InAs, interstitial boron by HSE06 (remark: a lower state may be missing; this method missed its lab check) → lower end of the stable charge-state range 0.00 e
ZrHfO₄ (No. 2), copper dopant on a hafnium site, an ordered alloy by r2SCAN with HSE06 band edges (remark: this method missed its lab check) → lower end of the stable charge-state range -3 e